orthorhombic Hf2Nb2C3N (Pmmm) by BEEF-vdW -> enthalpy of formation -0.96 eV/atom
tetragonal ordered Hf0.5Zr0.5N (I41/amd) by SOGGA -> enthalpy of formation -1.98 eV/atom
tetragonal BaTi2P2 (I4/mmm) by DFT-PBEsol -> enthalpy of formation -1.08 eV/atom
cubic CoGaSn (F-43m) by DFT (LDA) -> enthalpy of formation -0.20 eV/atom